crystal & space group & system & method & remark & result \\
\hline
CsCdVCl6 & P312 & neutral xenon interstitial defect (Xe_i), supercell size: 27 atoms & DFT-PBEsol & doubtful & calculated widest band gap in the vicinity of the Fermi level 1.426 eV \\
NiTeO4 & Imma & - & HISS & not the ground state & calculated energy band gap 3.72 eV \\